Calculated properties

We ran r2SCAN on r2SCAN+rVV10 geometries on a surface Zn atom (bonded to 4 O, and to O of the adsorbate; 1.4 Å below the adsorbate-free surface's top heavy atom) beside reacted acetic acid (split into C2H3O2 (on Zn) and H (on O)) on hydroxylated wurtzite ZnO(10-10), with 3.0 terminal OH, 3.0 bridging OH and 3.0 H2O per nm² of surface (at a coverage of 0.75/nm²) (remark: other products may be lower) and found that its atoms-in-molecules (AIM) charge on Zn in the ground state is 1.35 e and its Bader charge on Zn in the core-hole state, including the charge of the hole is 1.94 e.